At the r²SCAN level, tetragonal Mg2N2Zn (space group I4/mmm, #139) (temperature: 300 K) shows a lattice thermal conductivity of 18 W/mK, a lattice thermal conductivity κ_pure of isotopically pure material of 19 W/mK, a lattice thermal conductivity of a polycrystal with 100 nm grains of 11 W/mK, a phonon thermal diffusivity of 6.6 mm²/s, an isochoric heat capacity per unit volume of 2.71 MJ/(m³ K) and a heat-capacity-weighted anharmonic linewidth (% of frequency) of 1.5. At the r²SCAN+SOC level, negative charge carriers (e⁻) in AlBMo MAB phase (remark: The undoped crystal's own electrons and holes change the coefficient by 10 μV/K or more up to 10²¹ per cm³ at 300 K, up to 10²¹ at 600 K and up to 10²¹ at 900 K, and the second set's often at heavier doping and lower temperature too. Those values hang on the overlap, and on giving electrons and holes the same relaxation time. r2SCAN can close a real gap. HSE06 gives these bands no gap) shows a Seebeck coefficient α for a doping density of 1e+18/cm³ at 300 K of -13 uV/K, a Seebeck coefficient α for a doping density of 1e+19/cm³ at 300 K of -13 uV/K, a Seebeck coefficient α for a doping density of 1e+20/cm³ at 300 K of -12 uV/K and a Seebeck coefficient α for a doping density of 1e+21/cm³ at 300 K of -10 uV/K. At the r²SCAN+SOC level, holes in MgPdF6 (space group P-31c) (remark: The holes are so heavy that they may hop rather than move in bands, which the calculation assumes) shows a Seebeck coefficient α for a doping density of 1e+18/cm³ at 900 K of 853 uV/K, a Seebeck coefficient α for a doping density of 1e+19/cm³ at 900 K of 655 uV/K, a Seebeck coefficient α for a doping density of 1e+20/cm³ at 900 K of 456 uV/K and a Seebeck coefficient α for a doping density of 1e+21/cm³ at 900 K of 256 uV/K. At the PBEsol+SOC level, tetragonal NTa2Zr (space group P4/nmm, #129) shows a resistivity at 300 K with current parallel to a of 26 μΩ·cm and an electrical resistivity along the c axis at 300 K of 53 μΩ·cm.